Simulation summary

| Crystal | Space group | System | Functional | Remark | Result |
|---|---|---|---|---|---|
| Cs2NaAuCl6 | I4/mmm | +1.2% biaxial strain in the (110) plane | MACE-MPA-0+D3(BJ) (machine-learned potential) | - | ΔE vs. the undeformed cell 1.067 meV/atom; mean in-plane stress (negative in compression) 0.449 GPa |
| wurtzite aluminium nitride | - | +0.75% biaxial strain parallel to (0001) | AM05 | - | ΔE vs. the undeformed cell 1.593 meV/atom; mean in-plane stress (negative in compression) 3.254 GPa |
| SrZrSi2 | Amm2 | +0.5% biaxial strain in the (001) plane | PET-OMat-S (machine-learned potential) | - | ΔE vs. the undeformed cell 0.543 meV/atom; mean in-plane stress (negative in compression) 0.760 GPa |
| willemite-II trisilicon tetranitride | - | [001]–[110] shear strain: +2.25% | GFN1-xTB (tight binding) | - | ΔE vs. the undeformed cell 2.150 meV/atom; tangential stress 2.946 GPa |
| monoclinic barium bismuth oxide | C2/m, monoclinic | -1.2% biaxial strain parallel to (010) | r2SCAN meta-GGA | - | ΔE vs. the undeformed cell 3.713 meV/atom; mean in-plane stress (negative in compression) -2.806 GPa |
| cubic strontium titanium oxide | - | +1.6% biaxial strain parallel to (001) | DFT (PBE) | - | ΔE vs. the undeformed cell 6.161 meV/atom; mean in-plane stress (negative in compression) 5.144 GPa |
| BiSbSeTe$_2$ | - | atomically thin sheet, +3.2% in-plane uniaxial strain perpendicular to the shortest lattice vector, other dimensions fixed | MACE-MPA-0 (machine-learned potential) | - | ΔE vs. the undeformed cell 5.157 meV/atom; uniaxial stress (tension positive) 1.582 N/m |
| intermetallic Mg$_2$Cu | Fddd, orthorhombic | -2% uniaxial deformation along [010] | PET-OMat-S (machine-learned potential) | - | ΔE vs. the undeformed cell 1.842 meV/atom; uniaxial stress (tension positive) -1.655 GPa |
| scandium indium gallium nitride (Sc$_3$InGa$_2$N$_6$) | P3m1, trigonal | -2.4% biaxial strain parallel to (0001) | r²SCAN+rVV10+SOC | - | ΔE vs. the undeformed cell 21.09 meV/atom; mean in-plane stress (negative in compression) -13.51 GPa |
| magnesium germanium nitride | P3m1, trigonal | +3% uniaxial deformation along [0001], cell otherwise fixed | MACE-MPA-0 (machine-learned potential) | - | ΔE vs. the undeformed cell 9.028 meV/atom; uniaxial stress (tension positive) 7.561 GPa |
| Ge$_2$O$_8$SiZr | Cmmm, orthorhombic | -1.6% biaxial strain parallel to (001) | DFT (PBEsol) | - | ΔE vs. the undeformed cell 6.610 meV/atom; mean in-plane stress (negative in compression) -6.502 GPa |
| cristobalite-type germanium oxide | P4$_1$2$_1$2, tetragonal | -2.4% biaxial strain parallel to (001) | PET-MAD-S 1.6 (machine-learned potential) | - | ΔE vs. the undeformed cell 2.341 meV/atom; mean in-plane stress (negative in compression) -1.105 GPa |
| lead tin oxide (PbSnO$_2$) | R3m, rhombohedral | +1.5% biaxial strain parallel to (0001) | DFT-LDA | - | ΔE vs. the undeformed cell 2.944 meV/atom; mean in-plane stress (negative in compression) 1.726 GPa |
| niobium titanium oxide (NbTi$_3$O$_8$) | C2/m, monoclinic | +2.4% biaxial strain parallel to (001) | DFT (PBEsol) | - | ΔE vs. the undeformed cell 11.61 meV/atom; mean in-plane stress (negative in compression) 7.265 GPa |
| sodium iridate | C2/m, monoclinic | -1.2% uniaxial deformation along [010] | SevenNet-0 (machine-learned potential) | - | ΔE vs. the undeformed cell 0.565 meV/atom; uniaxial stress (tension positive) -1.274 GPa |
| Cu2GaInSe4 | I-4 | -2.4% biaxial strain in the (001) plane | DFT (PBE) | doubtful: it includes the strain energy of another functional's geometry | ΔE vs. the undeformed cell 16.89 meV/atom |
| WMoN2 | P3m1 | -0.75% biaxial strain in the (11-20) plane | SevenNet-0 (machine-learned potential) | - | ΔE vs. the undeformed cell 1.514 meV/atom; mean in-plane stress (negative in compression) -2.440 GPa |
| calcium magnesium germanide (CaMgGe) | F$\bar{4}$3m, cubic | -3% biaxial strain parallel to (111) | SevenNet-0 (machine-learned potential) | - | ΔE vs. the undeformed cell 10.45 meV/atom; mean in-plane stress (negative in compression) -2.193 GPa |
| NbCoCu | Imma | +0.8% biaxial strain in the (001) plane | PET-OMat-S (machine-learned potential) | - | ΔE vs. the undeformed cell 1.384 meV/atom; mean in-plane stress (negative in compression) 2.056 GPa |
| titanium tin sulfide (TiSn$_3$S$_8$) | R$\bar{3}$m, rhombohedral | +2% uniaxial deformation along [1$\bar{1}$00] | DFT (PBEsol) | - | ΔE vs. the undeformed cell 1.542 meV/atom; uniaxial stress (tension positive) 1.211 GPa |
| CdI2-type hafnium(IV) selenide | - | -3% biaxial strain parallel to (0001) | DFT-LDA | - | ΔE vs. the undeformed cell 19.50 meV/atom; mean in-plane stress (negative in compression) -4.278 GPa |
| AsB$_2$Sb | R3m, rhombohedral | -2% uniaxial deformation along [0001] | DFT (PBE) | - | ΔE vs. the undeformed cell 5.479 meV/atom; uniaxial stress (tension positive) -5.438 GPa |
| cadmium tin sulfide (CdSn$_3$S$_4$) | R$\bar{3}$m, rhombohedral | -1.5% uniaxial deformation along [0001] | PET-MAD-S 1.6 (machine-learned potential) | - | ΔE vs. the undeformed cell 0.785 meV/atom; uniaxial stress (tension positive) -0.741 GPa |
| Ga5AlPAs5 | P3m1 | +1% uniaxial strain along [1-100] | SevenNet-0 (machine-learned potential) | - | ΔE vs. the undeformed cell 0.550 meV/atom; uniaxial stress (tension positive) 0.759 GPa |